| Formula | Space group | Theory | Result |
|---|---|---|---|
| BeHg2Te2Se | No. 8 | hybrid DFT (HSE06) | theoretical E_g 0.59 eV |
| LiHf2Cl6 | No. 162 | AM05 | density of states within about 0.2 eV of the Fermi energy 0.783 states/eV per atom |